{"formula": "clean copper (111) versus OH-terminated amorphous SiO₂ (4.1 OH/nm²)", "case": "initial uptake of tetrakis(dimethylamido)zirconium after the inhibitor (dimethylamino)trimethylsilane (100 Pa; a full layer wherever it stays), precursor pressure at the surface 10 Pa", "xc": "transition-state theory on optB88-vdW//r²SCAN+rVV10 (no better than guessing on published processes)", "remark": "r2SCAN+rVV10 missed its lab check on sticking probabilities; first steps on ideal surfaces, not a film's selectivity; one patch of a glass that a learned potential made; the slab has a lower form; this approach missed its lab check on selectivity; uptake on Cu(111) may be too high; uptake on SiO2 may be too high", "log10[uptake rate on Cu(111) / uptake rate on SiO₂] at 150 °C": 17.6, "log10[uptake rate on Cu(111) / uptake rate on SiO₂] at 250 °C": 16.1}